Calculated properties

We ran r2SCAN meta-GGA on a free-standing 0.88 nm thick (100) film of CoSi [P213] (16 atomic layers, both faces Co/Si-terminated and cut 0.87 Å above the next Co/Si layer, 300 K, current along the less conductive in-plane <100> axis) (remark: not checked against measurements; magnetic here, unlike the bulk, perhaps spuriously; functionals differ widely on its moments) and found that its ballistic Landauer conductance per width is 2.04 G₀/nm, its ballistic electrical conductance divided by cross-section area is 0.180 ×10¹⁵ S/m², its ballistic conductance per unit area relative to bulk is 2.74, its bulk-normalized conductivity (CRTA, same τ as bulk) is 3.38 and its G↑/(G↑ + G↓) in the ballistic limit (↑ = majority spin) is 48 %.

We ran PBEsol ΔSCF on r2SCAN geometries on the N_O–C_O complex in α-quartz O2Si [P3221, #154] (charge +1, atom: N with 1 C at 1.33 Å and 2 Si at 1.84 to 1.89 Å, part of the defect) (remark: such values missed their lab check; less sure, as charge may have moved towards the hole) and found that its N 1s BE shift referenced to the nitrogen-on-oxygen defect with charge -1 is 6.73 eV.

We ran r2SCAN meta-GGA on an In atom (neighbours O at 2.04, 2.07, 2.14, 2.16 and 2.30 Å; nearest metal Ga at 2.99 Å; 3.68 Å from the defect) at an O vacancy holding one H (charge 0; as H on metal; the missing O was bonded to 2 In and 1 Ga; nearest metals Ga at 1.7 Å, In at 2.7 Å, Zn at 3.3 Å, Ga at 3.3 Å and In at 3.4 Å) in low-density non-crystalline InGaZnO4 (mass density 4.75 g/cm³) (remark: not checked against measurements; a learned potential made the glass; this method's Ga and In couplings were 30 to 70% too small in two measured radicals; the isotropic part lacks core polarization) and found that its Fermi contact term for ¹¹⁵In is 73.8 MHz, its ¹¹⁵In hyperfine coupling tensor principal component (smallest in magnitude) is 72.2 MHz, its ¹¹⁵In hyperfine coupling tensor principal component (intermediate in magnitude) is 72.7 MHz and its ¹¹⁵In hyperfine coupling tensor principal component (largest in magnitude) is 76.5 MHz.

We ran PBEsol on HSE06 geometries on the C_i–Sb_Si complex in Si (charge +2, spin 1/2, about Cs symmetry, nucleus: Si with 1 C at 1.82 Å, 2 Si at 2.33 Å and 1 Sb at 2.68 Å, 1.82 Å from the atom with the most spin) (remark: another electronic state than HSE06's) and found that its net unpaired spin inside the atomic Voronoi polyhedron is 0.014 electrons.

When the homogeneous gas reaction Al(CH3)2Cl + H → Al(CH2)(CH3)Cl + H2 (abstraction by H) is calculated with transition-state theory with Eckart tunneling on CCSD(T)//ωB97X-D3(BJ) (remark: this method's rates of abstraction were about tenfold off measurements), the log₁₀ of the second-order rate constant (cm³ molecule⁻¹ s⁻¹) in the infinite-pressure limit at 100 °C is -14.9, the log₁₀ of the second-order rate constant (cm³ molecule⁻¹ s⁻¹) in the infinite-pressure limit at 200 °C is -14.0, the log₁₀ of the second-order rate constant (cm³ molecule⁻¹ s⁻¹) in the infinite-pressure limit at 300 °C is -13.4 and the log₁₀ of the second-order rate constant (cm³ molecule⁻¹ s⁻¹) in the infinite-pressure limit at 400 °C is -12.9.

When C40 NbSi2 (single-crystalline, specularity parameter p = 0, average over crystal orientations) is calculated with RPBE + a Boltzmann size-effect model (remark: not checked against measurements; its bulk resistivity comes from a calculation that missed its lab check), the resistivity of a 5 nm wide square wire at 295 K is 79.5 μΩ cm, the resistivity of a 10 nm wide square wire at 295 K is 58.1 μΩ cm, the resistivity of a 20 nm wide square wire at 295 K is 47.4 μΩ cm and the resistivity of a 50 nm wide square wire at 295 K is 41.1 μΩ cm.

When a restructured bare (001) surface of monoclinic HfO2 following uptake of 17.1 HF per nm² (1.05 nm^2 surface supercell) is calculated with r2SCAN+rVV10 (remark: a rebuilt layer, which a real surface needn't reach; from a provisional projection), the pre-modification ⟨ICOHP(Hf–O)⟩ over unbroken backbonds of outward-displaced surface Hf coordinated by 6 added F is -7.79 eV and the post-modification average ICOHP of the intact back-bonds to O from a raised surface Hf coordinated to 6 added F is -4.14 eV.

When cleavage fracture along a (110) sheet of H_i defects in cubic AsGa [F-43m, #216] (hydrogen sheet of 8.8 atoms per nm², i.e. 2 per primitive 1×1 cell, uncharged cell, split between atomic planes separated by 2.00 Å, each half ending in gallium and arsenic) is calculated with r2SCAN meta-GGA (remark: the guests' form in the crystal is probably only metastable), the rigid-body separation energy E_sep at a crack opening of 2.2 Å is 2.100 J m⁻² and the rigid separation energy in the large-separation limit is 2.285 J m⁻².

When Sr_In in bixbyite In2O3 [Ia-3, #206] (In(S6) site, q = -1, without phonon-carrier scattering, n_def = 1e20 cm⁻³) is calculated with r2SCAN + T-matrix and Boltzmann transport (remark: this method missed its lab check on dopants that give free carriers), the average phonon-defect scattering rate at 0.5 THz due to the mass difference only is 0.00088 ns⁻¹, the average phonon-defect scattering rate at 1 THz due to the mass difference only is 0.014 ns⁻¹, the average phonon-defect scattering rate at 1.5 THz due to the mass difference only is 0.074 ns⁻¹, the average phonon-defect scattering rate at 2 THz due to the mass difference only is 0.27 ns⁻¹, the average phonon-defect scattering rate at 3 THz due to the mass difference only is 3.6 ns⁻¹ and the average phonon-defect scattering rate at 4 THz due to the mass difference only is 6.3 ns⁻¹.

We ran r2SCAN meta-GGA on cubic Cu [Fm-3m, #225] (uniaxial tension along [111] superimposed on a constant hydrostatic pressure of 8 GPa, other stress components relaxed, stress and strain relative to the hydrostatic state) (remark: past the first instability in r2SCAN) and found that its H(ε = 12.5%) − H(ε = 0) in tension is 117.8 meV atom⁻¹, its H(ε = 15%) − H(ε = 0) in tension is 160.4 meV atom⁻¹, its H(ε = 17.5%) − H(ε = 0) in tension is 206.2 meV atom⁻¹, its H(ε = 20%) − H(ε = 0) in tension is 254.3 meV atom⁻¹, its H(ε = 22.5%) − H(ε = 0) in tension is 303.8 meV atom⁻¹ and its H(ε = 25%) − H(ε = 0) in tension is 353.6 meV atom⁻¹.

When the gas-phase dissociation Mo(iPrCp)⁺ (rearranged) → Mo + iPrCp⁺ (rearranged) is calculated with ωB97M-V//ωB97X-D3(BJ) (remark: not checked against measurements), the dissociation energy D_0 is 3.90 eV.

We ran transition-state theory on HSE06-D3(BJ)//r2SCAN+rVV10 on the reaction O-H* + MoO2Cl2 → O-MoO2Cl* + HCl at a full inhibitor layer of (dimethylamino)trimethylsilane (bound by SiMe3(NMe2) + H* → SiC3H9* + C2H7N; 2.7 per nm²) on amorphous WO3 with an OH density of 4.1 nm⁻², as a model of native W oxide (1.46 nm² supercell, gas pressure 10 Pa) (remark: not checked against measurements; from a constrained structure, not a true saddle; one patch of a glass that a learned potential made; the products lie above the transition state; with estimated vibrations) and found that its activation energy for reaction out of the adsorbed state from the Arrhenius equation at 400 °C is 1.36 eV, its common logarithm of the forward reaction rate coefficient (per second, from the adsorbed state) at 400 °C is 1.6 and its decadic logarithm of the reaction probability per incident molecule at 400 °C is -12.2.

We ran r2SCAN-D4//ωB97X-D3(BJ) on the gas-phase dissociation BH2(SMe) → BH2 + SMe (remark: not checked against measurements) and found that its bond dissociation energy (BDE) at 0 K is 4.62 eV.

We ran optB88-vdW//rev-vdW-DF2 on SiBrCl3 on the Si-terminated (110) surface of Mo3Si (remark: the same calculation in rev-vdW-DF2 missed its lab check; an adsorbed state has a lower form, perhaps behind a barrier) and found that its E_ads (negative if bound) is -0.60 eV and its ΔE_form (ref. HCl(g), SiH4(g), HBr(g), H2(g)) is -3.81 eV.

When the reactant complex of the gas-phase abstraction AlCl3 + H → AlCl2 + HCl (doublet) is calculated with r2SCAN-D4//ωB97X-D3(BJ) (remark: not checked against measurements), the enthalpy change from the free reactants at 298 K is -26.1 kJ mol⁻¹.

We ran r2SCAN meta-GGA on O diffusion along the Σ3 (112)[1-10] symmetric tilt grain boundary in fcc Rh (remark: this method missed its lab check) and found that its E(substitutional O) − E(most stable O state there) is 0.82 eV and its energy difference between interstitial O and the most stable state of O there is 0.00 eV.

We ran r2SCAN-D4/SMD//B3LYP-D4 with no outer waters and a literature proton hydration energy on the aqueous half-reaction [Fe(NH3)(H2O)5]³⁺ + e⁻ ⇌ [Fe(NH3)(H2O)5]²⁺ (remark: the same calculation in ωB97M-V/SMD missed its lab check; the method's mean absolute error on like measurements is 0.26 V) and found that its standard reduction potential on the SHE scale is 1.06 V.

We ran r2SCAN+rVV10 on the reaction AsH3(g) → AsH2* + H* (dissociative adsorption; AsH2 goes to the Si atom and H to the Ge atom) at neighbouring atoms of two dimers in one row (bare Si and bare Ge) on clean Si(001)-2×1 (2.36 nm² cell) (remark: not checked against measurements) and found that its adsorption energy prior to reaction, negative for binding is -0.99 eV.

We ran scalar-relativistic PBE0 on an isolated neutral Ba–Hg atom pair (lowest-energy state found, zero impact parameter, as a function of c.m. collision energy) (remark: not checked against measurements) and found that its r_min(E = 1 eV) is 2.702 Å, its r_min(E = 3 eV) is 2.341 Å, its r_min(E = 10 eV) is 1.947 Å, its r_min(E = 30 eV) is 1.623 Å, its r_min(E = 100 eV) is 1.304 Å and its r_min(E = 300 eV) is 1.045 Å.

When the reaction MoO2Cl2 → MoO2Cl* + Cl* at a full inhibitor layer of ethanol (bound by EtOH → C2H5O* + ½ H2; 5.9 per nm²), less one molecule per cell, on bare Mo(110) (1.54 nm² cell, gas at 10 Pa) is calculated with transition-state theory on rev-vdW-DF2//r2SCAN+rVV10 (remark: not checked against measurements; an unconfirmed saddle; the product can fall back, so it assumes a further step that takes 1 s; the reference layer relaxed to a lower form; with estimated vibrations), the log10 of the net turnover frequency in s⁻¹ at 250 °C, neglecting competing reactions is 0.7, the log10 of the net turnover frequency in s⁻¹ at 400 °C, neglecting competing reactions is 0.6 and the log10 of the net turnover frequency in s⁻¹ at 550 °C, neglecting competing reactions is 0.5.

When a C atom (in C9H10O3Ru; bonded to 3 C, and to Ru of the surface) of reacted tricarbonyl(2,3-dimethylbutadiene)ruthenium (split into C8H10O2Ru (on Ru) and CO (on Ru)) on bare Ru(0001) surface (surface coverage 0.99 nm⁻²) is calculated with r2SCAN+rVV10 (remark: other products may be lower), the d_min(C–C) is 1.46 Å, the maximum bond distance r_max(C–C) is 1.51 Å, the interatomic distance of the C-Ru bond (adsorbate to substrate) is 2.31 Å and the height relative to the topmost heavy atom of the surface before adsorption is 2.5 Å.

We ran ωB97M-V/SMD//B3LYP-D4 on the bond-cleaving attack of water, assisted by F⁻, on the Si–N bond of the Si3N4 cluster model Si(OH)3-NHSiH3 in the aqueous phase (adduct-free direct pathway, 1 M etchant, 3 added explicit waters) (remark: this method missed its lab check; ωB97M-V's Si-N barriers are far below those from measured etch rates) and found that its Gibbs energy of activation at 25 °C taken as the largest increase from the reactants or any preceding minimum is 75.1 kJ mol⁻¹, its log10 of the reaction rate per bond in 1/s from the Eyring equation at 25 °C with 1 M etchant is -0.4 and its dilute-limit log k at 25 °C (k = second-order Eyring rate constant per bond in M⁻¹ s⁻¹) is -0.4.

When an O atom (bonded to 2 In and 1 Ga at 1.79 to 2.11 Å) in a-InGaO (In:Ga = 1:1) (quenched, defect-free, sample ID 2) is calculated with LAK on r2SCAN geometries (remark: such values missed their lab check; a learned potential made the glass), the C_Q (e²qQ/h) of ¹⁷O is 3.93 MHz.

We ran transition-state theory on r2SCAN+rVV10 on one HCl molecule in Si22C22O33H66 supercell representing low-k OSG (SiCOH) with one terminal methyl per Si (remark: not checked against measurements; the glass is a bond-switching model; uncertain by an order of magnitude or more; a real film may be far more permeable; in some cells a lower path may be missing, or the top is approximate, as no saddle converged, or one of the path's saddles is unconfirmed, so the barrier may be too low) and found that its log10 of the permeation coefficient in mol/(m·s·Pa) (low-pressure limit, 200 °C, median of 5 cells) is -15.8 and its log10 of the permeation coefficient in mol/(m·s·Pa) (low-pressure limit, 400 °C, median of 5 cells) is -15.5.